orthorhombic (Pca2_1) ZrO2(001) ferroelectric capacitor with Mo(110) electrodes at zero bias, 8 cation planes thick, bcc Mo strained to fit the film, abrupt single-domain model, polarization counted from cubic fluorite, with 1/2 O added and 1/2 H added for each outermost cation at its top interface, polarized away from the top interface, planes counted from the interface that the polarization points away from; r²SCAN+rVV10 (remark: not checked against measurements); out-of-plane polar cation–anion displacement δ_z in cation plane 1 0.32 Å; out-of-plane polar cation–anion displacement δ_z in cation plane 2 0.28 Å; out-of-plane polar cation–anion displacement δ_z in cation plane 3 0.29 Å; out-of-plane polar cation–anion displacement δ_z in cation plane 4 0.29 Å; out-of-plane polar cation–anion displacement δ_z in cation plane 5 0.30 Å; out-of-plane polar cation–anion displacement δ_z in cation plane 6 0.30 Å
short-circuited Mo(110)/wurtzite Al0.67Sc0.33N(0001)/Mo(110) capacitor, 8 cation planes thick, ordered alloy with zigzag chains of the rarer cation, bcc Mo strained to fit the film, abrupt single-domain model, polarized from bottom to top, with one N vacancy in the layer of cation plane 5 from the bottom, one per 83 Å², neutral cell, planes counted from the interface that the polarization points away from; r²SCAN+rVV10 (remark: not checked against measurements); out-of-plane polar cation–anion displacement δ_z in cation plane 1 0.51 Å; out-of-plane polar cation–anion displacement δ_z in cation plane 2 0.48 Å; out-of-plane polar cation–anion displacement δ_z in cation plane 3 0.48 Å; out-of-plane polar cation–anion displacement δ_z in cation plane 4 0.48 Å; out-of-plane polar cation–anion displacement δ_z in cation plane 5 0.52 Å; out-of-plane polar cation–anion displacement δ_z in cation plane 6 0.55 Å
(001)-oriented tetragonal P4mm BaTiO3 sandwiched between a SrO-terminated SrRuO3(001) bottom electrode and a SrO-terminated SrMoO3(001) top electrode, electrodes shorted, 17 cation planes thick, ending in TiO2, cubic perovskite SrRuO3 and cubic perovskite SrMoO3 strained to fit the film, abrupt single-domain model, polarized away from the top interface, reached by spontaneous reversal from the opposite polarity, planes counted from the interface that the polarization points away from; r²SCAN+rVV10 (remark: not checked against measurements); out-of-plane polar cation–anion displacement δ_z in cation plane 1 0.14 Å; out-of-plane polar cation–anion displacement δ_z in cation plane 2 0.13 Å; out-of-plane polar cation–anion displacement δ_z in cation plane 3 0.13 Å; out-of-plane polar cation–anion displacement δ_z in cation plane 4 0.12 Å; out-of-plane polar cation–anion displacement δ_z in cation plane 5 0.13 Å; out-of-plane polar cation–anion displacement δ_z in cation plane 6 0.11 Å
wurtzite-phase AlN (0001) layer between two grounded Ru (0001) contacts, 8 cation planes thick, hcp Ru strained to fit the film, abrupt single-domain model, with 1/3 N added for each outermost cation at its top interface, polarized toward the top interface, planes counted from the interface that the polarization points away from; r²SCAN+rVV10 (remark: not checked against measurements); out-of-plane polar cation–anion displacement δ_z in cation plane 1 0.56 Å; out-of-plane polar cation–anion displacement δ_z in cation plane 2 0.58 Å; out-of-plane polar cation–anion displacement δ_z in cation plane 3 0.58 Å; out-of-plane polar cation–anion displacement δ_z in cation plane 4 0.58 Å; out-of-plane polar cation–anion displacement δ_z in cation plane 5 0.58 Å; out-of-plane polar cation–anion displacement δ_z in cation plane 6 0.59 Å
tetragonal BaTiO3(001) thin film (space group P4mm) with iron (001) top and bottom electrodes shorted together, 16 cation planes thick, ending in TiO2 below and BaO above, bcc Fe strained to fit the film, abrupt single-domain model, polarized away from the top interface, reached by spontaneous reversal from the opposite polarity, planes counted from the interface that the polarization points away from; r²SCAN+rVV10 (remark: not checked against measurements); out-of-plane polar cation–anion displacement δ_z in cation plane 1 0.31 Å; out-of-plane polar cation–anion displacement δ_z in cation plane 2 0.11 Å; out-of-plane polar cation–anion displacement δ_z in cation plane 3 0.15 Å; out-of-plane polar cation–anion displacement δ_z in cation plane 4 0.14 Å; out-of-plane polar cation–anion displacement δ_z in cation plane 5 0.13 Å; out-of-plane polar cation–anion displacement δ_z in cation plane 6 0.14 Å
wurtzite-phase Ga0.67Sc0.33N (0001) layer between two grounded Re (0001) contacts, 8 cation planes thick, ordered alloy with zigzag chains of the minority cation, hcp Re strained to the film, single domain, planes numbered from the interface P points away from; r²SCAN+rVV10 (remark: not checked against measurements; an interface reacted); out-of-plane polar cation–anion displacement δ_z in cation plane 1 0.82 Å; out-of-plane polar cation–anion displacement δ_z in cation plane 2 0.55 Å; out-of-plane polar cation–anion displacement δ_z in cation plane 3 0.58 Å; out-of-plane polar cation–anion displacement δ_z in cation plane 4 0.59 Å; out-of-plane polar cation–anion displacement δ_z in cation plane 5 0.59 Å; out-of-plane polar cation–anion displacement δ_z in cation plane 6 0.59 Å